Calculated properties

- the gas-phase ligand exchange MoO2I2 + SiH2Cl2 → MoH(O)2I + SiHCl2I: ωB97X-D3(BJ) activation entropy at 298 K and 1 bar relative to the separated reactants on the singlet surface -177.5 J/(mol K), ΔZPVE from the separated reactants to the singlet TS 1.5 kJ/mol
- gas-phase reaction Hf(CH3)2Cp2 + SiH(OSiH3)3 → HfH(CH3)2Cp + Si(OSiH3)3(cyclo[CHCHCHCHCH]), second reactant: a molecular model of a hydride; surface modeled: silica: ωB97X-D3(BJ) (remark: another of the model's groups binds in the highest saddle, which may lie too low) activation entropy at 298 K and 1 bar relative to the separated reactants on the singlet surface -226.0 J/(mol K), ΔZPVE from the separated reactants to the singlet TS 4.9 kJ/mol
- gas-phase addition pathway from WOF4 + CH3OH to W(CH3O)(OH)F4: ωB97X-D3(BJ) (ωB97X-V for some structures) activation entropy at 298 K and 1 bar relative to the separated reactants on the singlet surface -158.2 J/(mol K), ΔZPVE from the separated reactants to the singlet TS -5.1 kJ/mol
- gas-phase addition pathway from WO2Cl2 + Si2H6 to W(SiH3O)2Cl2: ωB97X-D3(BJ) (remark: spin-contaminated) activation entropy at 298 K and 1 bar relative to the separated reactants on the singlet surface -163.4 J/(mol K), ΔZPVE from the separated reactants to the singlet TS 2.6 kJ/mol
- the gas-phase reaction WF6 + SiCl(OSiH3)3 → WClF5 + SiF(OSiH3)3, second reactant: a molecular model of a chloride; surface modeled: silica: ωB97X-D3(BJ) activation entropy at 298 K and 1 bar relative to the separated reactants on the singlet surface -208.7 J/(mol K), ΔZPVE from the separated reactants to the singlet TS 5.4 kJ/mol
- the gas-phase reaction Mo(MeCp)(CO)(NO) + B(OH)(OSiH3)2 → MoH(OB(OSiH3)2)(MeCp)(CO)(NO), second reactant: a molecular model of boron's hydroxyl; surface modeled: silica: ωB97X-D3(BJ) activation entropy at 298 K and 1 bar relative to the separated reactants on the singlet surface -191.5 J/(mol K), ΔZPVE from the separated reactants to the singlet TS -9.0 kJ/mol
- protonolysis channel of the gas-phase TaF5 + CH3CH(CH3)OH reaction leading to Ta(CH3CH(CH3)O)F4 + HF: ωB97X-D3(BJ) activation entropy at 298 K and 1 bar relative to the separated reactants on the singlet surface -174.8 J/(mol K), ΔZPVE from the separated reactants to the singlet TS -2.2 kJ/mol
- gas-phase reaction CH3CH2SH + Si(NH2)(OSiH3)3 → NH3 + Si(OSiH3)3(SCH2CH3), second reactant: a molecular model of an amino group on oxide; surface modeled: silicon oxynitride: ωB97X-D3(BJ) activation entropy at 298 K and 1 bar relative to the separated reactants on the singlet surface -225.9 J/(mol K), ΔZPVE from the separated reactants to the singlet TS 15.7 kJ/mol
- gas-phase reaction HfI4 + SiCl(OSiH3)3 → HfClI3 + SiI(OSiH3)3, second reactant: a molecular model of a chloride; surface modeled: silica: ωB97X-D3(BJ) (remark: another of the model's groups binds in the highest saddle, which may lie too low) activation entropy at 298 K and 1 bar relative to the separated reactants on the singlet surface -238.7 J/(mol K), ΔZPVE from the separated reactants to the singlet TS 4.4 kJ/mol
- the gas-phase abstraction SiH2(CH3)2 + OH → SiH(CH3)2 + H2O: ωB97X-D3(BJ) ΔS‡(298 K, 1 bar) relative to separated reactants on the doublet surface -103.4 J/(mol K), ΔE_ZPE (doublet TS minus separated reactants) 2.7 kJ/mol
- gas-phase addition pathway from RuOF4 + CH3OH to Ru(CH3O)(OH)F4: ωB97X-D3(BJ) (remark: spin-contaminated) Δ‡S at 298 K and 1 bar (triplet path, vs. separated reactants) -145.1 J/(mol K), ZPE correction to ΔH‡ (triplet surface, relative to separated reactants) -10.7 kJ/mol
- gas-phase formation of Ga(CH3O)(CH3)2 and CH4 from Ga(CH3)3 and CH3OH by protonolysis: ωB97X-D3(BJ) activation entropy at 298 K and 1 bar relative to the separated reactants on the singlet surface -161.0 J/(mol K), ΔZPVE from the separated reactants to the singlet TS -3.7 kJ/mol
- homogeneous gas-phase silylation step GeCl4 + SiHCl3 → GeCl3SiCl3 + HCl: ωB97X-D3(BJ) activation entropy at 298 K and 1 bar relative to the separated reactants on the singlet surface -153.4 J/(mol K), ΔZPVE from the separated reactants to the singlet TS -7.3 kJ/mol
- gas-phase reaction CoCp(CO) + Si(OH)(OSiH3)3 → CoH(OSi(OSiH3)3)Cp(CO), second reactant: a molecular model of a lone silanol; surface modeled: silica: ωB97X-D3(BJ) Δ‡S at 298 K and 1 bar (triplet path, vs. separated reactants) -201.6 J/(mol K), ZPE correction to ΔH‡ (triplet surface, relative to separated reactants) -9.3 kJ/mol
- gas-phase oxidative addition CoCp(CO) + CH4 → CoH(CH3)Cp(CO): ωB97X-D3(BJ) activation entropy at 298 K and 1 bar relative to the separated reactants on the singlet surface -155.4 J/(mol K), ΔZPVE from the separated reactants to the singlet TS 3.1 kJ/mol
- the gas-phase insertion Pt(CH3)2(cod) + SiCl2 → Pt(SiCl2CH3)(CH3)(cod), cod: 1,5-cyclooctadiene: ωB97X-D3(BJ) activation entropy at 298 K and 1 bar relative to the separated reactants on the singlet surface -194.0 J/(mol K), ΔZPVE from the separated reactants to the singlet TS 7.5 kJ/mol
- gas-phase formation of Mo(HCOO)F5 and HF from MoF6 and HCOOH by protonolysis: ωB97X-D3(BJ) (ωB97X-V for some structures) activation entropy at 298 K and 1 bar relative to the separated reactants on the singlet surface -156.7 J/(mol K), ΔZPVE from the separated reactants to the singlet TS 2.4 kJ/mol
- formation of RuH(C6H6)I from Ru(C6H6) and HI by gas-phase oxidative addition: ωB97X-D3(BJ) (ωB97X-V for some structures) Δ‡S at 298 K and 1 bar (triplet path, vs. separated reactants) -91.9 J/(mol K), ZPE correction to ΔH‡ (triplet surface, relative to separated reactants) 1.4 kJ/mol
- the gas-phase addition MoOF4 + SiH4 → Mo(SiH3)(OH)F4: ωB97X-D3(BJ) activation entropy at 298 K and 1 bar relative to the separated reactants on the singlet surface -136.1 J/(mol K), ΔZPVE from the separated reactants to the singlet TS -0.2 kJ/mol
- abstraction MoO2Br2(g) + SiCl3(g) → MoO2Br(g) + SiBrCl3(g): ωB97X-D3(BJ) ΔS‡(298 K, 1 bar) relative to separated reactants on the doublet surface -177.1 J/(mol K), ΔE_ZPE (doublet TS minus separated reactants) 2.2 kJ/mol
- the gas-phase ligand exchange SiH2I2 + Zn(C2H5)2 → SiH2ICH2CH3 + Zn(C2H5)I: ωB97X-D3(BJ) activation entropy at 298 K and 1 bar relative to the separated reactants on the singlet surface -192.6 J/(mol K), ΔZPVE from the separated reactants to the singlet TS 4.5 kJ/mol
- the gas-phase protolysis MoO2Cl2 + CH3OH → MoO2(CH3O)Cl + HCl: ωB97X-D3(BJ) activation entropy at 298 K and 1 bar relative to the separated reactants on the singlet surface -159.4 J/(mol K), ΔZPVE from the separated reactants to the singlet TS -9.2 kJ/mol
- gas-phase formation of Ta(CH3O)I4 and HI from TaI5 and CH3OH by protonolysis: ωB97X-D3(BJ) activation entropy at 298 K and 1 bar relative to the separated reactants on the singlet surface -158.4 J/(mol K), ΔZPVE from the separated reactants to the singlet TS -11.9 kJ/mol
- protonolysis channel of the gas-phase IrF6 + (CH3)3CNH2 reaction leading to Ir((CH3)3CNH)F5 + HF: ωB97X-D3(BJ) ΔS‡(298 K, 1 bar) relative to separated reactants on the doublet surface -170.7 J/(mol K), ΔE_ZPE (doublet TS minus separated reactants) -4.9 kJ/mol
- gas-phase abstraction pathway from SiHCl3 + H to SiHCl2 + HCl: ωB97X-D3(BJ) ΔS‡(298 K, 1 bar) relative to separated reactants on the doublet surface -87.6 J/(mol K), ΔE_ZPE (doublet TS minus separated reactants) 13.4 kJ/mol
- gas-phase reaction HCl + cyclo[NHSiH2NHSiH2] → NH2SiH2NHSiH2Cl, second reactant: a molecular model of a silazane ring of two Si; surface modeled: silicon nitride: ωB97X-D3(BJ) (remark: a structure keeps a stray imaginary mode) activation entropy at 298 K and 1 bar relative to the separated reactants on the singlet surface -146.2 J/(mol K), ΔZPVE from the separated reactants to the singlet TS 17.7 kJ/mol
- gas-phase addition MoO2(acac)2 + H2 → MoH(O)(acac)2(OH), acac: acetylacetonate: ωB97X-D3(BJ) activation entropy at 298 K and 1 bar relative to the separated reactants on the singlet surface -127.4 J/(mol K), ΔZPVE from the separated reactants to the singlet TS 14.0 kJ/mol
- gas-phase ligand-exchange reaction NbF5 + SiH2I2 → NbF4I + SiH2FI: ωB97X-D3(BJ) activation entropy at 298 K and 1 bar relative to the separated reactants on the singlet surface -170.5 J/(mol K), ΔZPVE from the separated reactants to the singlet TS 3.1 kJ/mol
- homogeneous gas-phase silylation step Nb(CH3)3Cl2 + Si2H6 → Nb(SiH3)(CH3)3Cl + SiH3Cl: ωB97X-D3(BJ) activation entropy at 298 K and 1 bar relative to the separated reactants on the singlet surface -199.3 J/(mol K), ΔZPVE from the separated reactants to the singlet TS 16.6 kJ/mol
- gas-phase formation of SiBr3I and HBr from SiBr4 and HI by protonolysis: ωB97X-D3(BJ) activation entropy at 298 K and 1 bar relative to the separated reactants on the singlet surface -131.5 J/(mol K), ΔZPVE from the separated reactants to the singlet TS -1.5 kJ/mol
- bimolecular gas-phase O-transfer step from MoOCl4 + CO to MoCl4 + CO2: ωB97X-D3(BJ) activation entropy at 298 K and 1 bar relative to the separated reactants on the singlet surface -152.3 J/(mol K), ΔZPVE from the separated reactants to the singlet TS 6.6 kJ/mol
- homogeneous gas-phase silylation step BBr3 + Si2H6 → BBr2SiH3 + SiH3Br: ωB97X-D3(BJ) activation entropy at 298 K and 1 bar relative to the separated reactants on the singlet surface -174.0 J/(mol K), ΔZPVE from the separated reactants to the singlet TS 9.6 kJ/mol